Task: estimate the PET-OMat-S (machine-learned potential) result for SnHgN2 in #122.
Answer: elastic constant C44 63.15 GPa, Poisson's ratio (Hill average) 0.322, longitudinal speed of sound in a polycrystal 4.375 km/s, transverse speed of sound in a polycrystal 2.243 km/s and elastic Debye temperature 292.8 K

Q: What does PET-OMAD-S+D3(BJ) (machine-learned potential) give for Li6S2Se in I4/mmm?
A: The elastic constant C44 is 35.43 GPa, the Poisson's ratio (Hill average) is 0.194, the longitudinal speed of sound in a polycrystal is 6.216 km/s, the transverse speed of sound in a polycrystal is 3.832 km/s and the elastic Debye temperature is 511.7 K.

Q: What does SevenNet-l3i5 (machine-learned potential) give for RuTaO4 in I41md?
A: The elastic constant C44 is 70.57 GPa, the Poisson's ratio (Hill average) is 0.363, the longitudinal speed of sound in a polycrystal is 6.367 km/s, the transverse speed of sound in a polycrystal is 2.953 km/s and the elastic Debye temperature is 437.6 K.

Task: estimate the MACE-MPA-0 (machine-learned potential) result for TaSc2LiO6 in #146.
Answer: elastic constant C44 52.29 GPa, Poisson's ratio (Hill average) 0.236, longitudinal speed of sound in a polycrystal 5.815 km/s, transverse speed of sound in a polycrystal 3.419 km/s and elastic Debye temperature 494.2 K

Q: What does MACE-MPA-0 (machine-learned potential) give for Rh3Lu2Ge in #166?
A: The elastic constant C44 is 39.72 GPa, the Poisson's ratio (Hill average) is 0.331, the longitudinal speed of sound in a polycrystal is 4.372 km/s, the transverse speed of sound in a polycrystal is 2.196 km/s and the elastic Debye temperature is 282.7 K.

Q: What does GGA-PBEsol give for ScAsO4 (scandium arsenate) in #88?
A: The elastic constant C44 is 58.68 GPa, the highest zone-centre vibration of the computed cell is 783.0 cm⁻¹, the Poisson's ratio (Hill average) is 0.307, the longitudinal speed of sound in a polycrystal is 7.458 km/s, the transverse speed of sound in a polycrystal is 3.936 km/s and the elastic Debye temperature is 603.5 K.

Task: estimate the SevenNet-0 (machine-learned potential) result for Ag4Sc3Y in #123.
Answer: elastic constant C44 18.72 GPa, Poisson's ratio (Hill average) 0.412, longitudinal speed of sound in a polycrystal 3.686 km/s, transverse speed of sound in a polycrystal 1.428 km/s and elastic Debye temperature 173.6 K

Task: estimate the PET-MAD-S 1.6 (machine-learned potential) result for Al5P2As2Sb in #160.
Answer: elastic constant C44 35.16 GPa, Poisson's ratio (Hill average) 0.260, Vickers hardness (empirical estimate) 5.793 GPa, longitudinal speed of sound in a polycrystal 5.931 km/s, transverse speed of sound in a polycrystal 3.378 km/s and elastic Debye temperature 392.3 K

Q: What does PET-OMAD-S (machine-learned potential) give for IrNaSSe in #160?
A: The elastic constant C44 is 12.22 GPa, the Poisson's ratio (Hill average) is 0.302, the longitudinal speed of sound in a polycrystal is 3.832 km/s, the transverse speed of sound in a polycrystal is 2.039 km/s and the elastic Debye temperature is 253.8 K.

Task: estimate the MACE-MPA-0+D3(BJ) (machine-learned potential) result for BaCdO2 in P3121.
Answer: elastic constant C44 12.76 GPa, highest zone-centre vibration of the computed cell 516.6 cm⁻¹, Poisson's ratio (Hill average) 0.425, longitudinal speed of sound in a polycrystal 3.860 km/s, transverse speed of sound in a polycrystal 1.394 km/s and elastic Debye temperature 173.4 K

Q: What does r²SCAN give for YbBaB2O6 in #148?
A: The elastic constant C44 is 26.30 GPa, the Poisson's ratio (Hill average) is 0.340, the longitudinal speed of sound in a polycrystal is 4.771 km/s, the transverse speed of sound in a polycrystal is 2.350 km/s and the elastic Debye temperature is 326.4 K.

Q: What does SevenNet-0 (machine-learned potential) give for GaZr2N in #166?
A: The elastic constant C44 is 51.79 GPa, the Poisson's ratio (Hill average) is 0.354, the longitudinal speed of sound in a polycrystal is 5.411 km/s, the transverse speed of sound in a polycrystal is 2.574 km/s and the elastic Debye temperature is 338.4 K.

Q: What does PET-OMAD-S+D3(BJ) (machine-learned potential) give for ordered Zn0.25Cd0.75Te in #160?
A: The elastic constant C44 is 12.81 GPa, the Poisson's ratio (Hill average) is 0.356, the longitudinal speed of sound in a polycrystal is 3.318 km/s, the transverse speed of sound in a polycrystal is 1.569 km/s and the elastic Debye temperature is 166.6 K.

Task: estimate the PET-MAD-S 1.6 (machine-learned potential) result for Sc2CsRbSe4 in #187.
Answer: elastic constant C44 25.71 GPa, Poisson's ratio (Hill average) 0.231, longitudinal speed of sound in a polycrystal 4.087 km/s, transverse speed of sound in a polycrystal 2.418 km/s and elastic Debye temperature 261.3 K

Q: What does r2SCAN+D3(BJ) give for TiAs2O6Br2 in #147?
A: The elastic constant C44 is 37.68 GPa and the Poisson's ratio (Hill average) is 0.249.

Q: What does GFN1-xTB (tight binding) give for In2Al4P3As3 in P3m1?
A: The elastic constant C44 is 16.69 GPa, the Poisson's ratio (Hill average) is 0.347, the Vickers hardness (empirical estimate) is 3.394 GPa, the longitudinal speed of sound in a polycrystal is 4.945 km/s, the transverse speed of sound in a polycrystal is 2.393 km/s and the elastic Debye temperature is 281.2 K.

Task: estimate the PET-OMat-S (machine-learned potential) result for Zn2RhTa in #99.
Answer: elastic constant C44 80.07 GPa, Poisson's ratio (Hill average) 0.337, longitudinal speed of sound in a polycrystal 4.103 km/s, transverse speed of sound in a polycrystal 2.034 km/s and elastic Debye temperature 273.8 K

Task: estimate the PET-OMAD-S (machine-learned potential) result for Ni2HfSi2 in #139.
Answer: elastic constant C44 90.65 GPa, Poisson's ratio (Hill average) 0.327, longitudinal speed of sound in a polycrystal 5.503 km/s, transverse speed of sound in a polycrystal 2.790 km/s and elastic Debye temperature 393.4 K

Task: estimate the MACE-MPA-0 (machine-learned potential) result for Ga2AlPd4Sc in #123 (remark: doubtful: it relaxed to a cell whose proportions differ from the given one's by over 8%).
Answer: elastic constant C44 50.14 GPa, Poisson's ratio (Hill average) 0.383, longitudinal speed of sound in a polycrystal 4.496 km/s, transverse speed of sound in a polycrystal 1.957 km/s and elastic Debye temperature 264.0 K

Q: What does MACE-MPA-0 (machine-learned potential) give for Ga2Ni3Ba in #191?
A: The elastic constant C44 is 38.78 GPa, the Poisson's ratio (Hill average) is 0.297, the longitudinal speed of sound in a polycrystal is 4.018 km/s, the transverse speed of sound in a polycrystal is 2.158 km/s and the elastic Debye temperature is 278.3 K.

Task: estimate the MACE-MPA-0 (machine-learned potential) result for YZrN2 in P4/mmm.
Answer: elastic constant C44 122.6 GPa, Poisson's ratio (Hill average) 0.234, longitudinal speed of sound in a polycrystal 7.673 km/s, transverse speed of sound in a polycrystal 4.521 km/s and elastic Debye temperature 629.1 K

Q: What does PET-OMAD-S (machine-learned potential) give for Ca3Mg3Zn2 in P-62m?
A: The elastic constant C44 is 21.28 GPa, the Poisson's ratio (Hill average) is 0.298, the longitudinal speed of sound in a polycrystal is 4.396 km/s, the transverse speed of sound in a polycrystal is 2.360 km/s and the elastic Debye temperature is 264.7 K.

Q: What does GGA-PBEsol give for SrCaGe in F-43m?
A: The elastic constant C44 is 14.37 GPa, the Poisson's ratio (Hill average) is 0.255, the longitudinal speed of sound in a polycrystal is 4.201 km/s, the transverse speed of sound in a polycrystal is 2.411 km/s and the elastic Debye temperature is 248.3 K.

Task: estimate the GFN1-xTB (tight binding) result for HfTi4C4 in #87.
Answer: elastic constant C44 99.36 GPa, Poisson's ratio (Hill average) 0.290, longitudinal speed of sound in a polycrystal 6.928 km/s, transverse speed of sound in a polycrystal 3.765 km/s and elastic Debye temperature 555.9 K

Q: What does MACE-MPA-0 (machine-learned potential) give for CoRu3Ni4 in P4/mmm?
A: The elastic constant C44 is 154.7 GPa, the Poisson's ratio (Hill average) is 0.300, the longitudinal speed of sound in a polycrystal is 6.240 km/s, the transverse speed of sound in a polycrystal is 3.334 km/s and the elastic Debye temperature is 482.0 K.

Q: What does PET-MAD-S 1.6 (machine-learned potential) give for TlScGeCl6 in #149?
A: The elastic constant C44 is 6.71 GPa, the Poisson's ratio (Hill average) is 0.374, the longitudinal speed of sound in a polycrystal is 2.760 km/s, the transverse speed of sound in a polycrystal is 1.239 km/s and the elastic Debye temperature is 132.8 K.

Q: What does PET-MAD-S 1.6 (machine-learned potential) give for Al2GaZn2 in #139?
A: The elastic constant C44 is 1.12 GPa and the Poisson's ratio (Hill average) is 0.433.

Q: What does SevenNet-0 (machine-learned potential) give for SnInSb in #156?
A: The elastic constant C44 is 22.74 GPa, the Poisson's ratio (Hill average) is 0.270, the longitudinal speed of sound in a polycrystal is 2.554 km/s, the transverse speed of sound in a polycrystal is 1.433 km/s and the elastic Debye temperature is 152.1 K.

Q: What does PET-MAD-S 1.6 (machine-learned potential) give for ScFrTe2 in #194?
A: The elastic constant C44 is 16.03 GPa, the Poisson's ratio (Hill average) is 0.257, the longitudinal speed of sound in a polycrystal is 3.005 km/s, the transverse speed of sound in a polycrystal is 1.718 km/s and the elastic Debye temperature is 170.9 K.

Task: estimate the PET-OMat-S (machine-learned potential) result for ordered Rb0.5Cs2.5P in #156.
Answer: elastic constant C44 3.51 GPa and Poisson's ratio (Hill average) 0.382

Task: estimate the r²SCAN result for LaMg2Ca in #225.
Answer: elastic constant C44 31.09 GPa, Poisson's ratio (Hill average) 0.240, longitudinal speed of sound in a polycrystal 4.354 km/s, transverse speed of sound in a polycrystal 2.545 km/s and elastic Debye temperature 266.4 K

Task: estimate the LDA result for Zr2MoAu in Fm-3m.
Answer: elastic constant C44 68.24 GPa, Poisson's ratio (Hill average) 0.364, longitudinal speed of sound in a polycrystal 4.709 km/s, transverse speed of sound in a polycrystal 2.177 km/s and elastic Debye temperature 278.0 K